[RPBE//rev-vdW-DF2] the reaction MoCl4* → MoCl3* + Cl* on Mo(110) precovered with 5.3 Cl per nm², 1.12 nm² cell (remark: the layer rearranges into a higher form than its reference, and a lower one may exist; further bonds break past the saddle): energy of the transition state relative to the gas-phase reactant = -0.99 eV, energy of the transition state less that on the clean surface, both relative to the gas = 2.44 eV
[RPBE//rev-vdW-DF2] reaction Ru(chd)(CO)3* → Ru(chd)(CO)2* + CO* on Ru(0001) precovered with 7.5 NH per nm², 1.59 nm² cell, chd: 1,3-cyclohexadiene (remark: the top lies below the separated reactants or products): energy of the transition state relative to the gas-phase reactant = 0.08 eV, energy of the transition state less that on the clean surface, both relative to the gas = 1.13 eV